Within harmonic transition-state theory on RPBE//rev-vdW-DF2, the reaction Ni(EtCp)2* → Ni(EtCp)* + (EtCp)* on Ni/Si-terminated NiSi(111) precovered with 2.6 H per nm² (lateral cell area: 1.54 nm²) (remark: any barrier to entering the layer is left out; DFT didn't follow the whole path; may be too fast, as any rise to the separated fragments isn't counted) is found to have a log10 of the reactive sticking probability at 300 °C, assuming no blocking by the layer of -20.6.

the reaction CH3CH2OH* → CH3CH2O* + H* on Mo(110) precovered with 1.7 PhEt per nm² (1.75 nm² cell, PhEt: ethylbenzene) was studied in harmonic transition-state theory on RPBE//rev-vdW-DF2 (remark: the search may have missed a lower arrangement of the layer; any barrier to entering the layer is left out), where its log10 of the reactive sticking probability at 300 °C, assuming no blocking by the layer equals -7.1.

Within harmonic transition-state theory on RPBE//rev-vdW-DF2, Ir(CH$_{2}$CHCH$_{2}$)$_{3}$(ads) → Ir(CH$_{2}$CHCH$_{2}$)$_{2}$(CH$_{2}$CCH$_{2}$)(ads) + H(ads) on Ir(111) at a CH$_{3}$C precoverage of 5.0 nm⁻² (lateral cell area: 1.61 nm²) (remark: the barrier may be too low, as DFT didn't follow the whole path; any barrier to entering the layer is left out) is found to have a log10 of the reactive sticking probability at 300 °C, assuming no blocking by the layer of -22.0.

Rh(CH$_{2}$CHCH$_{2}$)$_{3}$(ads) → Rh(CH$_{2}$CHCH$_{2}$)$_{2}$(CH$_{2}$CHCH)(ads) + H(ads) on Rh(111) at a CH$_{2}$CHCH$_{2}$ precoverage of 1.9 nm⁻² (lateral cell area: 1.57 nm²) was studied in harmonic transition-state theory on RPBE//rev-vdW-DF2 (remark: the barrier may be far too high, as the path may not begin at the reactant's lowest pose; any barrier to entering the layer is left out; may be too fast, as any rise to the separated fragments isn't counted), where its log10 of the reactive sticking probability at 300 °C, assuming no blocking by the layer equals -15.2.

Within harmonic transition-state theory on RPBE//rev-vdW-DF2, the reaction Ru(acac)2(CO)2* → Ru(CH3C(O)CHC(CH2)O)(acac)(CO)2* + H* on Ru(10-15) precovered with 5.9 NH per nm² (1.69 nm² cell, acac: acetylacetonate) (remark: the search may have missed a lower arrangement of the layer; may be too fast, as any rise to the separated fragments isn't counted) is found to have a log10 of the reactive sticking probability at 300 °C, assuming no blocking by the layer of -20.6.

Within harmonic transition-state theory on r2SCAN+rVV10//rev-vdW-DF2, the reaction SiHCl3* → SiCl3* + H* on Co/Si-terminated CoSi(100) precovered with 1.9 (Cp) per nm² (1.56 nm² cell) (remark: the same calculation in rev-vdW-DF2 missed its lab check on clean surfaces' barriers; any barrier to entering the layer is left out; the slab's lower magnetic state isn't used; may be too fast, as any rise to the separated fragments isn't counted) is found to have a log10 of the reactive sticking probability at 300 °C, assuming no blocking by the layer of -1.3.

Within harmonic transition-state theory on RPBE//rev-vdW-DF2, bond scission RuCl2(CO)3* → RuCl(CO)3* + Cl* on Ru/Si-terminated CsCl-structure RuSi(110) bearing 6.2 coadsorbed CH3 per nm² (cell cross-section 0.97 nm^2) (remark: the barrier may be too high, as the path starts above the reactants' lowest state; the saddle has no imaginary mode on a rigid slab; the surface itself rearranges; the layer rearranges into a higher form than its reference, and a lower one may exist; may be too fast, as any rise to the separated fragments isn't counted) is found to have a log10 of the reactive sticking probability at 300 °C, assuming no blocking by the layer of -30.0.

the reaction Ti(N(CH3)2)3(Cp)* → Ti(CH3NCH2)(N(CH3)2)2(Cp)* + H* on Si-terminated C54-TiSi2(111) precovered with 13.2 H per nm² (lateral cell area: 1.82 nm²) was studied in harmonic transition-state theory on r2SCAN+rVV10//rev-vdW-DF2 (remark: the same calculation in rev-vdW-DF2 missed its lab check on clean surfaces' barriers; the layer has a lower arrangement that the search missed; the surface itself rearranges; counts from the reactant's rearranged layer; the top may be too high, as its layer is in a higher form than the reactant's; the search may have missed a lower arrangement of the layer; may include a further rebuilding of the surface; no saddle, and the path may rise further; may be too fast, as any rise to the separated fragments isn't counted), where its log10 of the reactive sticking probability at 300 °C, assuming no blocking by the layer equals -9.8.